Computed values

Q: What does DFT (r2SCAN) give for the neutral Cr vacancy in CrIr3 (P63/mmc) (24-atom cell)?
A: The mean radial displacement of the defect's first coordination shell (positive outward) is -0.016 Å and the maximum host-atom displacement is 0.029 Å.

Task: estimate the r²SCAN+D3(BJ) result for the neutral Ga vacancy (site 6 of 6) in Ga2TeSe (P3m1) (36-atom cell).
Answer: mean radial displacement of the defect's first coordination shell (positive outward) -0.644 Å and maximum host-atom displacement 1.617 Å

Q: What does DFT (r2SCAN) give for the neutral Pt vacancy (site 3 of 3) in Ti2RuPt5 (Pbam) (32-atom cell)?
A: The mean radial displacement of the defect's first coordination shell (positive outward) is -0.059 Å and the maximum host-atom displacement is 0.116 Å.

Task: estimate the DFT (r2SCAN) result for the neutral Ba vacancy in BaPtZn (P63/mmc) (24-atom cell).
Answer: mean radial displacement of the defect's first coordination shell (positive outward) -0.003 Å and maximum host-atom displacement 0.096 Å

Task: estimate the DFT (PBEsol) result for the neutral Co vacancy (site 7 of 13) in Co13Pd (Cm) (42-atom cell).
Answer: mean radial displacement of the defect's first coordination shell (positive outward) -0.019 Å and maximum host-atom displacement 0.080 Å

Q: What does DFT (r2SCAN) give for a neutral In-on-Ca antisite in CaIn2Bi (P4/mmm) (32-atom cell)?
A: The mean radial displacement of the defect's first coordination shell (positive outward) is -0.031 Å and the maximum host-atom displacement is 0.044 Å.

Task: estimate the hybrid DFT (HSE06) result for the neutral O vacancy (4-fold site) in FeB2O4 (C2/c) (28-atom cell) (remark: not the ground state).
Answer: mean radial displacement of the defect's first coordination shell (positive outward) 0.228 Å and maximum host-atom displacement 0.257 Å

Task: estimate the r²SCAN+D3(BJ) result for a neutral Se antisite on the Mo site (next to 6 S) in Mo3SnS5Se3 (P3m1) (36-atom cell).
Answer: mean radial displacement of the defect's first coordination shell (positive outward) 0.150 Å and maximum host-atom displacement 0.198 Å

Q: What does DFT (r2SCAN) give for a neutral Zn antisite on the Sn site in BeZnSn2As4 (I-42m) (32-atom cell)?
A: The mean radial displacement of the defect's first coordination shell (positive outward) is -0.133 Å and the maximum host-atom displacement is 0.134 Å.

Q: What does hybrid DFT (HSE06) give for a neutral Cd vacancy (site 3 of 5) in Cd5ZnSTe5 (Pmm2) (24-atom cell)?
A: The mean radial displacement of the defect's first coordination shell (positive outward) is -0.357 Å and the maximum host-atom displacement is 1.087 Å.

Task: estimate the r²SCAN+D3(BJ) result for the neutral Zr vacancy (site 2 of 3) in Zr5P2Se4 (C2/m) (33-atom cell).
Answer: mean radial displacement of the defect's first coordination shell (positive outward) -0.066 Å and maximum host-atom displacement 0.117 Å

Q: What does DFT (r2SCAN) give for a neutral Al antisite on the Ni site in CaNi3Al2 (P6/mmm) (36-atom cell)?
A: The mean radial displacement of the defect's first coordination shell (positive outward) is 0.032 Å and the maximum host-atom displacement is 0.136 Å.